DFT results

r2SCAN+rVV10 predicts that a surface N atom (bonded to H and Si, and to Si of the adsorbate; 0.3 Å below the adsorbate-free surface's top heavy atom) beside reacted SiHMe3 (split into C3H9Si (on N) and H (on Si)) on NH2/NH-terminated a-Si3N4 (4.3 NH2 nm⁻², 4.3 NH nm⁻²) (areal coverage of 0.86 per square nanometer) (remark: one small patch, and a learned potential made the glass; the surface is metastable, as it has a lower form; other products may be lower) has a length of the N–H bond of 1.01 Å, a length of the N–Si bond of 1.71 Å and a bond length between surface N and adsorbate Si of 1.73 Å.